Calculated properties

With r2SCAN, we obtain for W substituting for Ru in RuO2 [P42/mnm] (1 in 8) (remark: doubtful: it includes the strain energy of another functional's geometry) a substitution energy of -3.2 eV. Calculations on monoclinic ordered Al0.375In0.375Ga0.25P0.25As0.75 [Pm, monoclinic] with PET-OMat-S (machine-learned potential) yield a bulk modulus of 61 GPa. With LDA, we obtain for monoclinic AsB2Co4PW4 [Pm, monoclinic] a density of states within about 0.4 eV of the Fermi level of 0.635 states/eV per atom. Calculations on the (11-20) face of hexagonal PbS2Ta [P63/mmc, hexagonal] (film 5.1 angstroms in thickness) with PBE yield a work function of 4.2 eV. Calculations on the (100) face of tetragonal ordered Cd0.2Hg0.8Se [I-4m2, tetragonal] (film 8.9 angstroms in thickness) with AM05 yield an ionization potential of 5.5 eV. With PBE, we obtain for orthorhombic ordered Hf0.5Ti0.5GeSi [F222, orthorhombic] a bulk modulus of 123 GPa. Calculations on a sheet of Ge4S5Se3 with PBEsol (remark: doubtful) yield a work function of 5.7 eV. Calculations on trigonal ordered In2Sc0.5Al0.5As2N [P3m1, trigonal] with PBEsol yield a density of states within about 0.4 eV of the Fermi level of 0.110 states/eV per atom and an energy of mixing from In4ScAlN6 and In4ScAlAs6 in the P3m1 structure of 164.2 meV/atom. Calculations on a neutral O vacancy (site 1 of 5) in rhombohedral ordered Mg0.2Zn0.8O [R3m, rhombohedral] (30-atom host supercell, chemical potentials taken from the elemental phases) with PBEsol yield a defect formation energy of 5.4 eV. Calculations on a neutral Ga-on-Lu antisite in LuGa3 [Pm-3m] (32-atom cell, Ga-rich) with MACE-MPA-0 (machine-learned potential) yield a defect formation energy of 0.6 eV. With RPBE, we obtain for the neutral Cu interstitial in hexagonal ordered Hg0.5Zn0.5S [P63mc, hexagonal] (32-atom host supercell, chemical potentials taken from the elemental phases) (remark: doubtful: it includes the strain energy of another functional's geometry) a defect formation energy of 2.4 eV. With PBEsol, we obtain for the (100) surface of Cd2MgSe3 [I-4m2] (6.4 Å film) a mean distance to the nearest neighbour of 2.569 Å, a distance between the film's outermost nuclei of 4.660 Å and a shortest distance between two atoms of 2.509 Å.